PBEsol run on alpha-MoSi2, vanadium dopant on a Mo site (remark: not checked against measurements) finished: change in defect formation energy at -1.5% volumetric strain under hydrostatic deformation = -53 meV, change in defect formation energy at +1.5% volumetric strain under hydrostatic deformation = 48 meV, formation energy relative to the unstrained crystal at -2% biaxial strain in the (001) plane = -177 meV, formation energy relative to the unstrained crystal at +2% biaxial strain in the (001) plane = 149 meV, formation energy relative to the unstrained crystal at -1% strain under [100] uniaxial stress = -34 meV, formation energy relative to the unstrained crystal at +1% strain under [100] uniaxial stress = 26 meV
scalar-relativistic MP2 run on isolated neutral He–Ge diatomic system, lowest-lying state found, classical elastic scattering, repulsive part of the interaction, vs. relative kinetic energy (remark: not checked against measurements) finished: cross section for momentum transfer at an energy of 100 eV = 1.34 Å², cross section for momentum transfer at an energy of 300 eV = 0.635 Å², cross section for momentum transfer at an energy of 1000 eV = 0.240 Å², cross section for momentum transfer at an energy of 3000 eV = 0.0871 Å²
scalar-relativistic LDA run on isolated neutral C–S diatomic system, lowest-lying state found, classical elastic scattering, repulsive part of the interaction, vs. relative kinetic energy (remark: not checked against measurements; the basis may hold a barely bound electron too tightly) finished: cross section for momentum transfer at an energy of 3000 eV = 0.152 Å²
r2SCAN run on reduced-density amorphous InGaZnO4 (ρ = 5.53 g cm⁻³), O atom (bonded to 1 In, 1 Ga and 2 Zn; 2.80 Å from the defect) at an O vacancy (charge 0; the missing O was bonded to 2 In and 1 Zn; nearest metals In at 1.6 Å, In at 1.9 Å, Zn at 3.4 Å, Zn at 3.4 Å and Zn at 3.5 Å) (remark: not checked against measurements; a learned potential made the glass; with the core hole its sign may differ) finished: O 1s binding energy shift without final-state effects, relative to the O average in the defect-free film = 0.51 eV, initial-state O 1s core-level binding energy shift relative to the same atom in the defect-free structure = 0.43 eV
HSE06 ΔSCF on r²SCAN+rVV10 geometries run on non-crystalline HfO2 carrying 6.7 OH per nm² of surface, Zr atom (bonded to 4 N, and to O of the surface) of intact adsorbed Zr(NMe2)4, surface concentration Γ = 0.84 nm⁻² (remark: its lab check passed, but had no case like this; one small patch, and a learned potential made the glass; its calibration, in a metal, may not carry over; at best metastable, as a reacted form is lower; a bond of the surface opens; less sure for a transition metal in a compound) finished: zirconium 3d5/2 ionisation energy referred to the adsorbate-free surface's vacuum level after calibration against a single measured line = 185.23 eV
PBE0-D3(BJ)//ωB97X-D3(BJ) run on gaseous MoCp(CO)2⁻, singlet, anion of: dicarbonyl(cyclopentadienyl)molybdenum finished: electronic energy of the triplet state with respect to the singlet state = 0.14 eV
HSE06-D3(BJ)//r²SCAN+rVV10 with a ωB97M-V cluster correction run on 4H-SiC(0001) with a monolayer of OH (one on each top-layer Si), etch step (*C)3Si(OH) + HBr(g) → (*C)3SiBr + H2O(g) (HBr replacing OH), cell area 0.98 nm² (remark: not checked against measurements; on the hexagonally stacked one of this polytype's two terraces) finished: E_ads of the reactant (negative if bound) = -0.27 eV, energy of reaction for infinitely separated reactants and products = 0.44 eV, reaction energy from separated reactants to adsorbed products = 0.00 eV, desorption energy E_des of the volatile product = 0.43 eV
harmonic transition-state theory on r²SCAN+rVV10//rev-vdW-DF2 run on elementary step CH3CHNCH3* → CH3CNCH3* + H* on the Si-terminated (011) surface of IrSi (axes b < a < c) (remark: the same calculation in rev-vdW-DF2 missed its lab check on barriers) finished: log10 k_fwd (s⁻¹) at 200 °C = 9.4, log10 k_fwd (s⁻¹) at 300 °C = 9.9, log10 k_fwd (s⁻¹) at 400 °C = 10.2, log10 k_b (s⁻¹ per site, unit coverages) at 300 °C = 4.7, log10 of the reactive sticking probability at 300 °C = 0.0
HSE06 on r²SCAN+rVV10 geometries run on layered hexagonal Al0.75Sc0.25N alloyed with Ga (16.7% of the cation sublattice), flat layers imposed, Al28Sc12Ga8N48 SQS supercell, one configuration, coherent with wurtzite (0001) at +3% biaxial strain (remark: this method missed its lab check) finished: calculated electronic band gap (counting any defect levels) = 3.05 eV
r²SCAN on r²SCAN+rVV10 geometries run on (OH + H)/Si(100)-(2×1) (one pair per dimer, all OH on one side of the row), surface Si atom (bonded to O and 2 Si, and to O of the adsorbate; 1.4 Å below the adsorbate-free surface's top heavy atom) beside reacted MeCHO (inserted into a surface Si-Si bond), surface concentration Γ = 0.85 nm⁻² (remark: other products may be lower) finished: ground-state partial charge on Si from Bader analysis = 1.61 e, Bader atomic charge q(Si) in the core-hole final state, hole charge counted = 0.88 e
r²SCAN + a Boltzmann size-effect model run on Mg (I4/mmm), single-crystalline, (101) top surface, in-plane current with I ⟂ [11-1], specularity parameter p = 0 at all surfaces (remark: not checked against measurements; in this method it relaxed into a higher symmetry; the lattice has imaginary phonons at 295 K in one or more functionals) finished: ρ(295 K) of a square wire, w = h = 5 nm = 19.0 μΩ cm, ρ(295 K) of a square wire, w = h = 10 nm = 11.2 μΩ cm, ρ(295 K) of a square wire, w = h = 20 nm = 7.18 μΩ cm
r²SCAN on r²SCAN+rVV10 geometries run on bare TiN(100), surface Ti atom (bonded to 5 N, and to I of the adsorbate; level with the adsorbate-free surface's top heavy atom; one of 2 alike) beside intact adsorbed SiH2I2, coverage 0.86 per nm² (remark: partly dissociated, with a bond stretched by over 18%) finished: ground-state partial charge on Ti from Bader analysis = 1.85 e, Bader atomic charge q(Ti) in the core-hole final state, hole charge counted = 1.47 e
ωB97M-V/SMD//B3LYP-D4 run on Ge-Si oxidation reaction of GeH3-SiH3 (a molecular model of SiGe) with aqueous peroxyacetic acid, 3 additional explicit water molecules, 1 M etchant, single-step oxidation (remark: this method missed its lab check; ωB97M-V's barriers for Ge and SiGe are far above those from measured etch rates) finished: gas-phase electronic contribution to the activation free energy at 25 °C = 115.3 kJ/mol, continuum solvation contribution to ΔG‡ at 25 °C = -48.9 kJ/mol, contribution of the zero-point energy change to the free energy of activation at 25 °C = -0.1 kJ/mol, finite-temperature enthalpy correction to the Gibbs free energy barrier (without ZPVE) at 25 °C = 1.0 kJ/mol, −TΔS‡ at 25 °C = 46.5 kJ/mol
r²SCAN+rVV10 run on c-ZrO2 (110) slab in vacuum (Fm-3m, 8 cation layers), clean surface (remark: not checked against measurements; the film left that phase as it relaxed, and what it became depends on the search) finished: d_1,2 (cation layers numbered from the surface, mean of both surfaces) = 1.272 Å, d_2,3 (cation layers numbered from the surface, mean of both surfaces) = 2.317 Å, d_3,4 (cation layers numbered from the surface, mean of both surfaces) = 1.519 Å, d_4,5 (cation layers numbered from the surface, mean of both surfaces) = 2.086 Å
transition-state theory on optB88-vdW//r²SCAN+rVV10 run on clean copper (111) surface, reaction C2H5S* + H2O → EtSH + OH* at a full inhibitor layer of ethanethiol (bound by EtSH → C2H5S* + ½ H2; 6.1 per nm²), 1.48 nm² supercell, gas pressure 10 Pa (remark: r2SCAN+rVV10 missed its lab check on layers' densities and losses; a lower path may exist) finished: log10 of the net turnover frequency in s⁻¹ at 150 °C, neglecting competing reactions = -13.8, log10 of the net turnover frequency in s⁻¹ at 250 °C, neglecting competing reactions = -10.2, log10 of the net turnover frequency in s⁻¹ at 350 °C, neglecting competing reactions = -7.7, log10 of the net turnover frequency in s⁻¹ at 450 °C, neglecting competing reactions = -5.9
HSE06 ΔSCF on r²SCAN+rVV10 geometries run on MgO(111) after surface hydroxylation, with 13.1 OH/nm² in bridging positions, Al atom (bonded to 3 C, and to O of the surface) of intact adsorbed AlMe3, surface concentration Γ = 1.09 nm⁻² (remark: its lab check passed, but had no case like this; its calibration, in a metal, may not carry over) finished: aluminum 2p3/2 ionisation energy referred to the adsorbate-free surface's vacuum level after calibration against a single measured line = 75.44 eV
r²SCAN with HSE06 band edges run on alpha-Si3N4, Au dopant on a Si site, 6c site, 4-fold coordinated by nitrogen, average site–N distance 1.74 Å finished: zero-phonon transition energy for electron capture by the q = -1 defect = 3.26 eV, reorganisation energy λ for electron capture by a centre of charge -1 = 0.66 eV, mean phonon energy E_ph for capture of an electron by the -1 charge state = 89 meV, classical barrier for electron capture by multiphonon emission at a center of charge -1 = 2.54 eV, emission FWHM at 300 K for electron capture in charge state -1 = 0.59 eV
rev-vdW-DF2 with HSE06 band edges run on Pb2ZrTiO6 (R3m), Al on Pb's site, on the 3a site with 9 O neighbours at a mean 2.77 Å, with the pure elements as reservoirs (remark: not checked against measurements) finished: ΔH_f (E_F = E_VBM + E_g/2) = -1.96 eV, lowest-formation-energy charge state at midgap = 1 e
CCSD(T)//PBE0-D3(BJ) run on gas-phase reaction InH3(NMe3) → InH3 + NMe3 finished: bond dissociation enthalpy (BDE) at 298 K = 95.4 kJ/mol
r²SCAN + Boltzmann transport with a constant mean free path run on Mg2Ir5GaB2 (P4/mbm), crystal structure from r2SCAN (remark: this method missed its lab check) finished: apparent carrier density 1/(e·abs(⟨R_H⟩)) at 295 K = 1.87 ×10²² cm⁻³, ratio of Hall mobility to mean free path (in nm) at 295 K = 2.04 cm²/Vs
RPBE on r²SCAN geometries run on an extra K atom in amorphous W2N, relaxed from the largest voids, mean over sites (remark: the same calculation in r2SCAN missed its lab check; a learned potential made the glass; single hops understate the barrier to diffusion) finished: minimum migration energy for one hop = 3.42 eV, saddle-point solution energy of the lowest-barrier hop vs. bulk K = 5.21 eV
rev-vdW-DF2 run on *Nb(CH3)2Cl2 → *Nb(CH3)2Cl + *Cl on NbSi2(10-12) (Si-terminated) (remark: this method missed its lab check; the surface itself rearranges; the barrier may be far too high, as the path may not begin at the reactant's lowest pose) finished: activation energy from the adsorbed reactant = 0.74 eV
r2SCAN run on HfN (Fm-3m), interstitial Na (remark: not checked against measurements) finished: impurity formation energy of Na with μ_Na = E_bulk(Na) = 9.65 eV
r²SCAN + Boltzmann transport with a constant relaxation time run on LaRh6Ge4 (P-6m2), crystal structure from r2SCAN (remark: this method missed its lab check on Hall coefficients for a constant mean free path) finished: low-field ordinary Hall constant at 295 K for a field applied along the a direction (positive if hole-like) = 3.86 ×10⁻¹⁰ m³/C, ordinary Hall coefficient R_0 in the low-field limit (T = 295 K, H ∥ c, negative for electrons) = -12.6 ×10⁻¹⁰ m³/C, orientationally averaged weak-field ordinary Hall coefficient at 295 K = -1.64 ×10⁻¹⁰ m³/C
r²SCAN+rVV10 run on hydroxylated α-Al2O3(0001) (15.3 bridging OH/nm²), gain peak (mostly the bend of OH bonded to two Al and Hf) in the infrared difference spectrum (after less before, reacting groups only, field normal to the surface, 20 cm-1 line width) of the step O-HfCl3* + H2O → O-HfCl2(OH)* + HCl (earlier: HfCl4 binds at O-H and loses Cl as HCl), 1.4 nm² surface cell (remark: such values missed their lab check in r2SCAN+rVV10; the product may have lower forms) finished: harmonic vibrational frequency = 1083 1/cm
LDA on r²SCAN geometries run on InAs (F-43m), (110) APB, offset in-plane from the ideal structure, free-electron density n_e = 10×10²⁰/cm³ (remark: not checked against measurements) finished: planar fault energy = 346 mJ/m²
HSE06 run on sinoite (Si2N2O), F–H defect pair (F_O–H_i), charge -1, spin 1/2, about Cs symmetry, nucleus: O with 2 Si at 1.62 Å, 3.32 Å from the atom with the most spin (remark: this charge is never the stable one) finished: oxygen-17 hyperfine interaction tensor eigenvalue closest to zero = -3.85 MHz, oxygen-17 hyperfine interaction tensor eigenvalue with the middle absolute value = -3.95 MHz, ¹⁷O principal hyperfine coupling constant (largest in magnitude) = -9.50 MHz, core-polarisation term of the isotropic ¹⁷O HFCC = 1.24 MHz
rev-vdW-DF2//r²SCAN+rVV10 run on initially pristine wurtzite-phase ZnO (10-10), with 3.0 O per nm² replaced by S, 1.34 nm² supercell finished: change in vacuum level on surface modification, aligned to the potential in the slab interior = 0.33 eV
r2SCAN run on Σ9 (110) twist grain boundary in fcc Rh finished: site-to-nucleus distance of the largest interstitial site = 2.11 Å
B2GP-PLYP-D3(BJ)//ωB97X-D3(BJ) run on gaseous MoO2H2, name: dihydridodioxomolybdenum (remark: not checked against measurements; spin-contaminated) finished: first vertical ionization energy = 12.52 eV
PBEsol run on Ir2ZnB2 (I4/mmm), crystal structure from r2SCAN finished: ballistic conductance per unit area across the (001) plane = 0.0982 ×10¹⁵ S/m², ballistic conductance per unit area across the (100) plane = 0.261 ×10¹⁵ S/m², ballistic conductance per unit area across the (110) plane = 0.267 ×10¹⁵ S/m², ballistic conductance per unit area across the (101) plane = 0.254 ×10¹⁵ S/m², ballistic conductance per unit area across the (111) plane = 0.265 ×10¹⁵ S/m²
PBEsol run on antipolar orthorhombic (Pbca) HfO2 with La on 6.25% of the cation sites and compensating vacancies on 1.56% of the O sites, with the dopants filling adjacent cation planes in turn, normal to the polar phase's c axis, relaxed lattice, Hf30La2O63 simulation cell (remark: not checked against measurements) finished: shortest pseudocubic lattice parameter = 5.026 Å, intermediate edge length of the pseudocubic cell = 5.082 Å, largest of the three pseudocubic cell lengths = 5.239 Å